Computed values

At the r2SCAN+rVV10 level, SnIn2CdP4 (space group P-42m, #111) shows an enthalpy of formation of -0.24 eV atom⁻¹.

At the r2SCAN meta-GGA level, AcHO (space group F-43m, #216) shows an enthalpy of formation of -2.35 eV atom⁻¹.

According to r2SCAN meta-GGA, Nd2LiO3 (space group Pmmn, #59) has an enthalpy of formation of -2.88 eV atom⁻¹.

According to r2SCAN meta-GGA, V5Ge3N (space group P63/mcm) has an enthalpy of formation of -0.61 eV atom⁻¹.

According to HSE06+D3, SnHfSe4 (space group P2/m, #10) has an enthalpy of formation of -0.93 eV atom⁻¹.

According to r2SCAN meta-GGA, In6TeO12 (space group R-3) has an enthalpy of formation of -1.72 eV atom⁻¹.

According to r2SCAN+U, TaTiO4 (space group Cmmm, #65) has an enthalpy of formation of -3.19 eV atom⁻¹.

According to r2SCAN+rVV10, BiSr5S2F9 (space group P4mm, #99) has an enthalpy of formation of -3.59 eV atom⁻¹.

According to r2SCAN meta-GGA, Cu4SiS5 (space group I-4, #82) has an enthalpy of formation of -0.49 eV atom⁻¹.

According to r2SCAN meta-GGA, Sr4GeSiB4O14 (space group P-4, #81) has an enthalpy of formation of -2.87 eV atom⁻¹.

According to r2SCAN+rVV10, Bi2Rb3As5 (space group P4_1, #76) has an enthalpy of formation of -0.38 eV atom⁻¹.

According to r2SCAN+rVV10, SnKAsTe (space group P4/mbm, #127) has an enthalpy of formation of -0.52 eV atom⁻¹.